r²SCAN on r²SCAN+rVV10 geometries run on substrate-free ZrO2 film 5 cation layers thick, cut parallel to the (111) plane of the cubic Fm-3m crystal, at +1.5% biaxial strain, bare, held to its symmetry (remark: not checked against measurements; keeps its phase only while its symmetry is held) finished: surface energy σ (mean of both faces, relative to the equally strained crystal) = 1.16 J m⁻², energy relative to the unstrained bulk monoclinic (P21/c) phase = 512.3 meV per cation, abs(E_vac(top face) − E_vac(bottom face)) = 0.00 eV
PBEsol on r²SCAN+rVV10 geometries run on t-HfO2 (100) slab in vacuum (P42/nmc, 8 cation layers), indexed with a = 3.6 Å, b = 3.6 Å, c = 5.2 Å, 1 × (O → 2 F) per 37 Å² surface cell on each side (remark: not checked against measurements; it may have no barrier to the lower form; only metastable) finished: surface energy σ (mean of both faces, relative to the crystal and free HF and H2O at 0 K) = 0.36 J m⁻², total energy referenced to the monoclinic (P21/c) bulk crystal and isolated HF and H2O at T = 0 K = 239.4 meV per cation, abs(E_vac(top face) − E_vac(bottom face)) = 0.60 eV
PBEsol on r²SCAN+rVV10 geometries run on freestanding Hf0.5Zr0.5O2 membrane with (-101) faces and 8 cation layers, derived from the monoclinic P21/c polymorph, Hf and Zr occupying alternate planes, 1×2 surface unit cell, adsorbate-free (remark: not checked against measurements) finished: surface energy σ (mean of both faces) = 1.40 J m⁻², ΔE vs. bulk monoclinic (P21/c) = 383.4 meV per cation, abs(E_vac(top face) − E_vac(bottom face)) = 0.00 eV